{"formula": "InGaZnO₄ quenched into the amorphous state at 270 K ps⁻¹", "case": "O atom (bonded to 3 In; 2.96 Å from the defect) at interstitial H (charge -1; as a hydroxyl; nearest metals In at 2.6 Å, In at 2.7 Å, Ga at 2.8 Å, In at 2.8 Å and In at 3.0 Å)", "xc": "LAK on r2SCAN geometries", "remark": "such values missed their lab check; a learned potential made the glass; metals trap two of the electrons, and in HSE06 such forms are almost never as stable as charge +1; includes a lasting rearrangement of the glass", "C_Q (e²qQ/h) of ¹⁷O [MHz]": 4.80}